Formula	Space group	Functional	min. optical phonon freq. at Γ (imag. as negative) [cm-1]
Ta2Mo3C2N3	P-6m2, no. 187	MACE-MPA-0 (machine-learned potential)	61.67